With DFT (r2SCAN), we obtain for MgAl2GeO6 [R3] a cell length a of 4.863 Å, a lattice parameter c of 13.22 Å, a crystal density of 4.545 g cm⁻³ and an average nearest-neighbour interatomic distance of 1.874 Å. Calculations on monoclinic H2 K1 O3 P1 Se1 [Cm] with DFT (r2SCAN) yield a distance from phosphorus to the closest atom in its first coordination shell of 1.527 Å and a largest P–ligand distance in the first coordination shell of 1.581 Å. With DFT (PBEsol), we obtain for orthorhombic Al1 Ni2 [Pnma] a N(E) within ~0.4 eV of E_F of 0.615 states/eV per atom. Calculations on Y5AgSe8 [I-4] with rev-vdW-DF2 yield a computed direct band gap of 1.780 eV. With PET-MAD-S 1.6 (machine-learned potential), we obtain for trigonal Mg1 N2 Zr1 [P3m1] an average volume per atom of 12.7 A^3/atom. Calculations on Pt5Ge [Cmmm] with DFT (PBEsol) yield an average volume per atom of 14.9 A^3/atom. Calculations on orthorhombic Ca1 Fe1 Ni1 Si2 [F222] with DFT (LDA) yield a computed bandgap energy of 0.00 eV. Calculations on ScV2Ga4 [I4/mmm] with DFT (PBEsol) yield a N(E) within ~0.2 eV of E_F of 0.521 states/eV per atom, a polycrystalline shear modulus in the Voigt-Reuss-Hill approximation of 88.96 GPa, a Hill-averaged Young's modulus of 218.1 GPa, an elastic modulus C11 of 226.6 GPa, an elastic modulus C12 of 116.0 GPa and an elastic modulus C13 of 64.87 GPa. With HSE06+D3, we obtain for rhombohedral In2 Se4 Zn1 [R3m] (+2% (0001) biaxial strain) a perpendicular strain ε_⊥ along the (0001) normal of -1.557 %. Calculations on tetragonal Au1 Ni2 V2 [P4/mbm] with DFT (r2SCAN) yield a N(E) within ~0.2 eV of E_F of 0.847 states/eV per atom. Calculations on monoclinic Co1 Mn1 Ni2 Pd2 [P2/m] with PBEsol+SOC yield a N(E) within ~0.2 eV of E_F of 1.133 states/eV per atom, a maximum local spin moment of 3.230 Bohr magnetons and a maximum absolute site-resolved orbital moment m_orb of 0.074 Bohr magnetons. With PET-OMAD-S (machine-learned potential), we obtain for tetragonal As1 Cs2 P1 Sr2 [P4mm] (-0.75% (001) biaxial strain) an average volume per atom of 38.2 A^3/atom. With DFT (r2SCAN), we obtain for rhombohedral Mg3 S4 Se1 Zn2 [R3m] an average volume per atom of 22.0 A^3/atom. Calculations on cubic Ba1 Bi1 S3 [Pm-3m] with HSE12 yield a Poisson's ratio from the Hill-averaged bulk and shear moduli of 0.278, a polycrystalline longitudinal sound velocity of 4.327 km/s, a transverse sound velocity v_t of the polycrystalline aggregate of 2.399 km/s and a Debye temperature derived from elastic moduli of 262.5 K. With DFT (r2SCAN), we obtain for rhombohedral Cd1 Pb3 S3 Se1 [R3m] a crystal density of 7.371 g cm⁻³, an average nearest-neighbour interatomic distance of 2.917 Å, a cell length a of 4.165 Å, a lattice parameter c of 40.91 Å and a Cd-site bond length averaged over the 6 nearest neighbours of 2.801 Å. With DFT (r2SCAN), we obtain for rhombohedral Br2 I1 Rb1 [R-3m] (cell parameters taken from KIBr2) an effective mass of electrons of 0.70 m_0. Calculations on monoclinic C6 Mo1 Si2 Ta2 W1 [Cm] with HISS yield an average volume per atom of 12.1 A^3/atom. With HSE06+D3, we obtain for hexagonal ordered Ga0.5Al0.5Se [P-6m2] (-3% (0001) biaxial strain) an average volume per atom of 24.1 A^3/atom. With SevenNet-0 (machine-learned potential), we obtain for MnNi2 [P21/m] (-1.5% uniaxial strain along [100]) a strain energy of 0.985 meV atom⁻¹ and a uniaxial stress (+ tensile, − compressive) of -1.902 GPa. Calculations on tetragonal Mg2 Se4 Sn1 [I-42m] with BLYP+D3(BJ) yield an effective mass of electrons of 0.19 m_0. Calculations on trigonal ordered Ga0.875Al0.125S [P3m1] with HSE06+D3 yield a cell length a of 3.578 Å, a lattice parameter c of 31.77 Å, a crystal density of 3.637 g cm⁻³, an average nearest-neighbour interatomic distance of 2.324 Å, a distance from aluminum to the closest atom in its first coordination shell of 2.306 Å and a largest Al–ligand distance in the first coordination shell of 2.505 Å. With r²SCAN+rVV10, we obtain for Fr3CsBrCl3 [Amm2] a computed direct band gap of 4.683 eV. Calculations on triclinic C52H46S4 [P-1] with TM (remark: doubtful: it includes the strain energy of another functional's geometry) yield a formation energy from the elements of -0.01 eV per atom. With PBEsol+DMFT, we obtain for monoclinic Se4 V2 Zn1 [C2/m] (+1% (001) biaxial strain) a max. long-lived d moment (PM state) of 0.961 Bohr magnetons, a highest instantaneous on-site magnetic moment of the d electrons of 2.061 Bohr magnetons and a quasiparticle mass renormalization of 2.067. With MACE-MPA-0 (machine-learned potential), we obtain for rhombohedral As5 Ga3 In3 P1 [R3] (-0.5% axial strain in the [0001] direction) an average volume per atom of 26.3 A^3/atom. Calculations on monoclinic Mn6 S3 Se1 Te2 [Cm] with DFT (r2SCAN) yield a net magnetic moment μ of 2.50 Bohr magnetons per atom. With SevenNet-l3i5 (machine-learned potential), we obtain for triclinic Au1 Ba4 Cu2 [P1] (ordered, space group P1) a polycrystalline shear modulus in the Voigt-Reuss-Hill approximation of 9.75 GPa, a Hill-averaged Young's modulus of 23.37 GPa, a highest zone-center phonon frequency of the computed cell of 166.9 1/cm, a Poisson's ratio from the Hill-averaged bulk and shear moduli of 0.198, a polycrystalline longitudinal sound velocity of 2.342 km/s and a transverse sound velocity v_t of the polycrystalline aggregate of 1.437 km/s. With hybrid DFT (HSE06), we obtain for rhombohedral Al7 As2 Sb5 [R3m] (under 3 GPa) a cell length a of 4.199 Å, a lattice parameter c of 72.15 Å, a crystal density of 4.283 g cm⁻³, an average nearest-neighbour interatomic distance of 2.546 Å, a distance from antimony to the closest atom in its first coordination shell of 2.598 Å and a largest Sb–ligand distance in the first coordination shell of 2.627 Å. Calculations on Ag8Pd [P-3m1] with DFT (r2SCAN) yield an average volume per atom of 17.0 A^3/atom. Calculations on tetragonal Cu2 O4 Y1 [I4_1/a] (+1.5% (001) biaxial strain) with vdW-DF2 yield a net magnetic moment μ of 0.13 Bohr magnetons per atom. Calculations on ScFeC2 [P4/nmm] with DFT (r2SCAN) (remark: doubtful) yield an elastic modulus C44 of 64.97 GPa, a Poisson's ratio from the Hill-averaged bulk and shear moduli of 0.265, a polycrystalline longitudinal sound velocity of 7.735 km/s, a transverse sound velocity v_t of the polycrystalline aggregate of 4.376 km/s and a Debye temperature derived from elastic moduli of 665.2 K. With DFT (PBEsol), we obtain for monoclinic Cd1 Pb3 Se1 Te3 [Cm] (under 4 GPa) an average volume per atom of 28.4 A^3/atom.